{"formula": "gaseous Ru(CO)(tBu-dad)", "case": "name: carbonyl(1,4-di-tert-butyl-1,4-diazabutadiene)ruthenium", "xc": "ωB97M-V//ωB97X-D3(BJ)", "remark": "a ground state's spin is unsure", "contribution of carbon 2p atomic orbitals to the molecular orbital that loses an electron on vertical ionization [%]": 33, "contribution of nitrogen 2p atomic orbitals to the molecular orbital that loses an electron on vertical ionization [%]": 27, "contribution of ruthenium 4d atomic orbitals to the molecular orbital that loses an electron on vertical ionization [%]": 24, "contribution of carbon 2s atomic orbitals to the molecular orbital that loses an electron on vertical ionization [%]": 5, "hole-orbital weight outside the occupied free-atom shells (vertical ionization) [%]": 6, "√⟨r²⟩ of the orbital emptied upon vertical ionization [angstrom]": 2.1}